DFT results

| crystal | space group | case | functional | E_f(q = 0, EF = E_VBM) [eV] |
|---|---|---|---|---|
| BaSr₂O₃ | Immm | Ba_Sr center, at the allowed chemical potentials that minimize its formation energy | r2SCAN with HSE06 band edges | 0.28 |